DFT results

[HSE06] Li2BiSbO6 [Pnn2]: theoretical direct gap E_g^dir = 2.91 eV
[r²SCAN+U] Li6BaHf2Ti6O20 [R-3]: theoretical direct gap E_g^dir = 4.08 eV, bandgap calculated with spin–orbit coupling (SOC) = 4.01 eV